DFT results

[DD-PBE0 on HSE06 geometries] cubic gallium arsenide, Ga_As center, charge +1, spin 3/2, about Td symmetry, nucleus: As with 4 Ga at 2.45 Å, 8.03 Å from the atom with the most spin, mean of 12 alike (remark: the ground state is unsure): eQV_zz/h at the ⁷⁵As nucleus = 4.54 MHz, spin-up minus spin-down electron count in the atom's Voronoi cell = 0.018 electrons